Simulation summary

transition-state theory on r2SCAN+rVV10 predicts that the reaction O-H* + Hf(NMe2)4 → O-Hf(NMe2)3* + HNMe2 (Hf(NMe2)4 = tetrakis(dimethylamido)hafnium) at a full inhibitor layer of aniline (bound by aniline + OH* → C6H6N* + H2O; 4.6 per nm²), less one molecule per cell, on monoclinic HfO2(-111) hydroxylated to 2.3 OH/nm² at terminal sites and 2.3 OH/nm² at bridging sites (1.31 nm² supercell, gas pressure 10 Pa) (remark: not checked against measurements; a higher saddle may lie on the way; from a constrained structure, not a true saddle; with estimated vibrations) has a lg(r_net / s⁻¹) per site, competing pathways excluded, T = 150 °C of -42.0, a lg(r_net / s⁻¹) per site, competing pathways excluded, T = 250 °C of -35.6 and a lg(r_net / s⁻¹) per site, competing pathways excluded, T = 350 °C of -31.3.